DFT results

Compound; Case; Theory; Shortest bond length between an F atom of the adsorbate and an W atom of the surface [Å]; Largest change in d(C–F) from the free to the adsorbed molecule [Å]; Largest change in d(C–H) from the free to the adsorbed molecule [Å]
CH2F2 adsorbed on the bare (110) facet of W; molecular adsorbate, areal density 0.88 nm⁻²; r²SCAN+rVV10; 2.54; 0.030; -0.003